{"formula": "MnInO3", "sg": "P63/mmc", "case": "Mn 2p core level, reference: ferromagnetic MnP, in space group 62", "xc": "r²SCAN", "binding energy with respect to the top of the valence band [eV]": 639.45, "XPS chemical shift [eV]": 0.75, "final-state screening contribution to the chemical shift [eV]": 0.69}
{"formula": "Pd2CuAu", "sg": "#160", "xc": "r²SCAN", "Vzz(Au) [×10²¹ V/m²]": 3.20, "quadrupole asymmetry parameter for gold": 0.00}
{"formula": "La4N2Se3", "sg": "#15", "case": "Br_Se, 8f site at (0.12, 0.13, 0.54), most favorable growth conditions for the defect", "xc": "r2SCAN+rVV10 with HSE06 band edges", "remark": "further charges may be stable", "E_f(q = 0, EF = E_VBM) [eV]": 0.23}
{"formula": "GdY(PO4)2", "sg": "#119", "xc": "r2SCAN+SOC", "orbital moment per Gd atom (M ∥ c) [μB]": 0.015, "Gd orbital moment for magnetization along the a axis [μB]": 0.014}
{"formula": "Ba2BiInS5", "sg": "#36", "xc": "HSE06+SOC", "900 K thermoelectric power (TEP) without doping [μV K⁻¹]": -152}
{"formula": "Nb2Ir2In", "sg": "#127", "xc": "r²SCAN", "magnitude of the Ir quadrupole coupling constant [MHz]": 204, "highest-frequency Ir NQR line [MHz]": 111}
{"formula": "CaCu2O4", "sg": "I41/a", "case": "holes", "xc": "HSE06+SOC", "remark": "The holes are so heavy that they may hop rather than move in bands, which the calculation assumes", "maximum power factor per unit relaxation time (PF/τ) at 300 K [×10¹⁰ W/(m K² s)]": 24, "maximum power factor per unit relaxation time (PF/τ) at 600 K [×10¹⁰ W/(m K² s)]": 28, "maximum power factor per unit relaxation time (PF/τ) at 900 K [×10¹⁰ W/(m K² s)]": 27}
{"formula": "AuGaCr4S8", "sg": "#216", "xc": "r2SCAN+SOC", "orbital moment per Cr atom (M ∥ c) [μB]": -0.019}